1. GaGeNbO6 in I-4: r²SCAN density ρ 5.92 g cm⁻³, energy above the convex hull of competing phases 71 meV/atom, E_coh per atom 5.60 eV per atom
2. yttrium chromate(VI) in C222: r²SCAN density ρ 3.10 g cm⁻³, energy above the convex hull of competing phases 83 meV/atom, E_coh per atom 5.51 eV per atom
3. ThMn3CoP12 in R-3: r²SCAN density ρ 5.63 g cm⁻³, energy above the convex hull of competing phases 49 meV/atom, E_coh per atom 4.14 eV per atom, D(EF) 0.02 per eV per atom
4. Cu4MgNb2Te8 in C222: r²SCAN density ρ 5.41 g cm⁻³, energy above the convex hull of competing phases 62 meV/atom, E_coh per atom 3.63 eV per atom
5. SiAs in R3m: r2SCAN+rVV10 density ρ 3.75 g cm⁻³, energy above the convex hull of competing phases 15 meV/atom, E_coh per atom 4.04 eV per atom [observed: SiAs (C2/m): density = 3.76 g/cm³]
6. Li3SnGe2 in Cmcm: rev-vdW-DF2 density ρ 4.19 g cm⁻³, energy above the convex hull of competing phases 59 meV/atom, D(EF) 0.24 per eV per atom
7. Ni3Te4 in R-3m: r2SCAN+rVV10 density ρ 7.79 g cm⁻³, energy above the convex hull of competing phases 43 meV/atom, E_coh per atom 3.72 eV per atom, D(EF) 0.48 per eV per atom
8. PtGeS in P2_13: r2SCAN+rVV10 density ρ 9.79 g cm⁻³, energy above the convex hull of competing phases 18 meV/atom, E_coh per atom 5.09 eV per atom
9. Fe4CoNi in P-3m1: r²SCAN density ρ 8.20 g cm⁻³, energy above the convex hull of competing phases 28 meV/atom, E_coh per atom 4.77 eV per atom, D(EF) 0.64 per eV per atom
10. Co3Ga3O8 in R-3m: r²SCAN density ρ 6.04 g cm⁻³, energy above the convex hull of competing phases 8 meV/atom, E_coh per atom 4.96 eV per atom
11. Be3SiAs2Te2 in P-4m2: r2SCAN+rVV10 density ρ 4.67 g cm⁻³, energy above the convex hull of competing phases 18 meV/atom, E_coh per atom 3.81 eV per atom
12. Li2CuSb in F-43m: r2SCAN+rVV10 density ρ 5.36 g cm⁻³, energy above the convex hull of competing phases 32 meV/atom, E_coh per atom 3.01 eV per atom